{"compound": "cubic diindium trioxide", "system": "osmium on the indium site, In site with O coordination number 6 and average bond distance 2.19 Å, supercell moment 2 μB for charge +3, 3 μB for charge +2, metastable atomic arrangement for charge +2", "method": "HISS", "remark": "such values missed their lab check", "emission FWHM at 0 K for electron capture in charge state +3 [eV]": 0.56}
{"compound": "3C-SiC", "space_group": "F-43m", "system": "Co on Si's site, net spin 3 μB at charge 0 and 4 μB at charge -1, in a metastable form at charge 0", "method": "HSE06 hybrid DFT", "remark": "the spin is unsure; such values missed their lab check", "emission FWHM at 0 K for electron capture in charge state 0 [eV]": 0.34, "0 K emission peak width (FWHM) for capture of a VBM hole by the -1 charge state [eV]": 0.29}
{"compound": "baddeleyite-type hafnium(IV) oxide", "system": "tungsten in an interstitial position, N↑ − N↓ equivalent to 0 μB at q = +4 and 1 μB at q = +3", "method": "r2SCAN meta-GGA", "remark": "the spin is unsure; a lower electronic state was found; such values missed their lab check", "emission FWHM at 0 K for electron capture in charge state +4 [eV]": 0.48}
{"compound": "elemental silicon (Si)", "system": "substitutional indium complexed with iron in an interstitial position, N↑ − N↓ equivalent to 4 μB at q = +1 and 3 μB at q = 0", "method": "DD-r²SCAN", "remark": "such values missed their lab check", "emission FWHM at 0 K for electron capture in charge state +1 [eV]": 0.09}
{"compound": "monoclinic ZrO2", "space_group": "P21/c", "system": "Pd on Zr's site, net spin 1 μB at charge -1 and 0 μB at charge -2, in a metastable form at charge -2", "method": "HSE06 hybrid DFT", "remark": "a lower electronic state was found; such values missed their lab check", "emission FWHM at 0 K for electron capture in charge state -1 [eV]": 0.54}
{"compound": "α-Al2O3", "space_group": "R-3c", "system": "La on Al's site next to a vacancy of O, net spin 1 μB at charge +1 and 0 μB at charge 0", "method": "DD-r²SCAN", "remark": "such values missed their lab check", "emission FWHM at 0 K for electron capture in charge state +1 [eV]": 0.71, "0 K emission peak width (FWHM) for capture of a VBM hole by the 0 charge state [eV]": 0.73}
{"compound": "hafnium zirconate (HfZrO4)", "space_group": "Pc", "system": "rhodium on the hafnium site, N↑ − N↓ equivalent to 2 μB at q = +1 and 1 μB at q = 0", "method": "r2SCAN meta-GGA", "remark": "such values missed their lab check", "emission FWHM at 0 K for electron capture in charge state +1 [eV]": 0.47}
{"compound": "magnesium monoxide (MgO)", "system": "niobium on the magnesium site, N↑ − N↓ equivalent to 1 μB at q = +2 and 2 μB at q = +1", "method": "r2SCAN meta-GGA", "remark": "such values missed their lab check", "emission FWHM at 0 K for electron capture in charge state +2 [eV]": 0.76}
{"compound": "β-gallium sesquioxide", "space_group": "C2/m", "system": "niobium on the gallium site, at the Ga site with 6 O neighbors (average distance 2.00 Å), spin moment 0 μB in the +2 charge state and 1 μB in the +1 charge state", "method": "r2SCAN meta-GGA", "remark": "the host also self-traps holes; such values missed their lab check", "0 K emission peak width (FWHM) for capture of a VBM hole by the +1 charge state [eV]": 0.53}
{"compound": "aluminium nitride (AlN)", "system": "germanium on the aluminum site complexed with a vacancy on the nitrogen sublattice, N↑ − N↓ equivalent to 0 μB at q = +2 and 1 μB at q = +1", "method": "r2SCAN meta-GGA", "remark": "such values missed their lab check", "emission FWHM at 0 K for electron capture in charge state +2 [eV]": 0.50, "0 K emission peak width (FWHM) for capture of a VBM hole by the +1 charge state [eV]": 0.48}